band alignment in G0W0 (on r²SCAN's bands) gives the (001) facet of monoclinic Ca2(O2)Cl2 (space group C2/m) a G0W0 ionization potential of 9.62 eV and a G0W0 electron affinity of the most stable surface of 2.65 eV.

r2SCAN meta-GGA gives the (310) facet of tetragonal La2MgPd2 (space group P4/mbm) a workfunction of 3.1 eV.